First-principles data

GaN(0001), with H on three in four of the top Ga atoms, recoil ejection of GaH from the surface, individual trajectory after a 9.915 eV surface-normal kick toward the vacuum on GaH as a whole, linked to the slab by 3 Ga–N bonds, its Ga located 1.55 Å below the uppermost atom, 1.05 nm² cell at 0 K | r²SCAN molecular dynamics | highest force resisting detachment of GaH from the surface 5.79 eV/Å | Δz(GaH) at peak force 1.11 Å | emission angle θ with respect to the surface normal as the GaH comes clear 5 deg | lateral KE of the ejected GaH as it comes clear 0.00 eV | internal (rotational + vibrational) kinetic energy of the ejected GaH as it comes clear 0.02 eV | lattice kinetic energy as the departing GaH clears the slab 1.12 eV